DFT results

- ZrNiSi (Pnma): r2SCAN+rVV10 shear modulus 110 GPa, Young's modulus 273 GPa
- double perovskite Ba2DySbO6: r2SCAN meta-GGA shear modulus 88 GPa, Young's modulus 220 GPa
- AlTe (P63/mmc): r2SCAN+rVV10 shear modulus 16 GPa, Young's modulus 39 GPa
- CaHfRu6B4 (Pmmm): r2SCAN meta-GGA shear modulus 104 GPa, Young's modulus 272 GPa
- Ce3Cr2N6 (I4/mmm): r2SCAN meta-GGA shear modulus 102 GPa, Young's modulus 258 GPa
- YGa7N8 (Cm): r2SCAN meta-GGA shear modulus 82 GPa, Young's modulus 213 GPa
- Cd5OS4 (I-4m2): r2SCAN meta-GGA shear modulus 16 GPa, Young's modulus 45 GPa
- C49-titanium disilicide: DFT (PBEsol) shear modulus 116 GPa, Young's modulus 273 GPa; vs measured: TiSi2 (C49, Cmcm): Young's modulus 142 GPa (film, wafer curvature); TiSi2 (Fddd): shear modulus 115 GPa